HSE06 run on interstitial oxygen near the interface between amorphous HfO₂ and the underlying amorphous InGaZn₄O₇, 0.3 Å into amorphous HfO₂ from interface 2, bonded to 1 O at charge +2 and to 1 Hf + 1 In + 1 Zn at charge -2 (remark: one site in one model; includes a wider rearrangement of the stack; the defect moves or rebonds away from this site; not converged with the cell's size; its depth differs with its charge; this method missed its lab check; includes rebonding) finished: vertical charge transition level above the VBM of amorphous InGaZn₄O₇ (charge +1 → 0) = 3.29 eV, energy gained by relaxing the defect in charge state 0 from the geometry of charge state +1 = 1.62 eV, offset ΔQ of the potential energy minima in the configuration coordinate diagram, +1/0 = 32.9 amu^½ Å
HSE06 run on N on O's site near the interface of amorphous Al2O3 on amorphous InGaZn4O7, 2.3 Å into the amorphous Al2O3 from interface 1, at a site bonded to 4 Al (remark: one site in one model; a metastable level; includes a wider rearrangement of the stack; not converged with the cell's size; its depth differs with its charge; this method missed its lab check; includes rebonding) finished: vertical charge transition level above the VBM of amorphous InGaZn₄O₇ (charge +2 → +3) = -0.19 eV, energy gained by relaxing the defect in charge state +3 from the geometry of charge state +2 = 2.46 eV, offset ΔQ of the potential energy minima in the configuration coordinate diagram, +3/+2 = 26.6 amu^½ Å